{"formula": "sodium lanthanum cadmium oxide NaLa₃CdO₆", "sg": "R-3c", "case": "compare: mixture", "xc": "LDA", "V_LDA [Å³/atom]": 14.12, "energy of formation ΔE_f (DFT-LDA) [eV/atom]": -2.951}
{"formula": "half-Heusler AuGdPb", "xc": "r2SCAN", "formation energy [eV/atom]": -0.79}